formula	space group	system	theory	remark	result
CuK2Sb	No. 63	Ba_K, 1 of 16 replaced	r2SCAN meta-GGA	-	cell length a 10.50 Å; b lattice parameter 7.946 Å; c 6.237 Å; average bond length at the dopant site (15 nearest neighbors) 3.853 Å; relative change in volume per atom 0.059 %
SSc4	No. 166	P_S, 1 of 7 replaced	HSE06 hybrid DFT	-	average DOS within approximately ±0.4 eV of the Fermi level 0.958 states/eV per atom
ordered AgIn0.5Ga0.5SeTe	No. 5	Bi_Se, 1 of 8 replaced	Hartree-Fock	-	total spin moment m_s of the cell 1 Bohr magnetons; highest spin moment of any atom 0.387 Bohr magnetons
HfFe4Ni	F-43m	-	HSE06 hybrid DFT	-	magnetic moment 1.76 μB/atom
ordered MoS1.2Se0.8	No. 8	neutral S_Mo (next to 5 S and 1 Se), relative to the pure elements, supercell of 30 atoms	r2SCAN+D3(BJ)	-	E_f 6.17 eV
CuTi5	No. 65	(100) facet, 6.0 Å thick film	HSE06 hybrid DFT	-	calculated E_g 0.00 eV
Sr2Zn3	No. 64	(110) facet, 9.9 Å thick film	r2SCAN meta-GGA	-	average DOS within approximately ±0.2 eV of the Fermi level 0.620 states/eV per atom
Ti3Pt	Pm-3n	Ir substituting for Pt, 1 in 8	DFT-LDA	doubtful: it includes the strain energy of another functional's geometry	ΔE_sub 0.37 eV